silver tin diselenide (AgSnSe₂) [R3̄m, rhombohedral], Ti-for-Sn substitution (TiSn), Ti doping level: 25%
functional: PW91
density of states within about 0.4 eV of the Fermi energy: 0.304 states/eV per atom

Mn [Fm-3m], Ni substituting for Mn, 1 in 27
functional: DFT-PBE
remark: doubtful
density of states within about 0.4 eV of the Fermi energy: 1.453 states/eV per atom

α-dititanium trioxide, neutral missing O atom (VO), simulation box of 40 atoms
functional: DFT-r2SCAN
density of states within about 0.4 eV of the Fermi energy: 0.419 states/eV per atom

NbPtSSe₃ [P3m1, trigonal], neutral missing Nb atom (VNb), simulation box of 24 atoms
functional: PBE+D3(BJ)
density of states within about 0.4 eV of the Fermi energy: 0.364 states/eV per atom

TaMoS₂Se₂ [P6̄m2, hexagonal], Nb-for-Ta substitution (NbTa), 1/4 substitution
functional: PBE+D3(BJ)
remark: doubtful
density of states within about 0.4 eV of the Fermi energy: 0.389 states/eV per atom

ZrTiInN [P6̄m2, hexagonal], neutral In antisite on the Ti site (InTi), simulation box of 32 atoms
functional: DFT-PBE
density of states within about 0.4 eV of the Fermi energy: 0.495 states/eV per atom

Hf₃InN₄ [Pm3̄m, cubic]
functional: DFT-PBEsol
density of states within about 0.4 eV of the Fermi energy: 0.288 states/eV per atom

BaReO3 [R-3m], Fe substituting for Re, under +1.5% of biaxial strain in the (111) plane (on the ordered crystal's own axes), 25% Fe
functional: PBE+U
remark: doubtful
density of states within about 0.4 eV of the Fermi energy: 0.365 states/eV per atom

β-zirconium monosilicide [Cmcm, orthorhombic], neutral O interstitial (Oᵢ), simulation box of 24 atoms
functional: DFT-PBE
density of states within about 0.4 eV of the Fermi energy: 0.362 states/eV per atom

Al₂Cu [P3̄m1, trigonal], Zn-for-Al substitution (ZnAl), Zn doping level: 25%
functional: AM05
density of states within about 0.4 eV of the Fermi energy: 0.314 states/eV per atom

ordered Ge₀.₂₅Si₀.₇₅ [C2, monoclinic], Sb-for-Ge substitution (SbGe), Sb doping level: 25%
functional: DFT-PBEsol
density of states within about 0.4 eV of the Fermi energy: 0.257 states/eV per atom

Ba₂LaCu₂TlO₇ [Pmm2, orthorhombic], neutral missing O atom (VO) (site 1 of 4), simulation box of 26 atoms
functional: DFT-PBE
density of states within about 0.4 eV of the Fermi energy: 0.125 states/eV per atom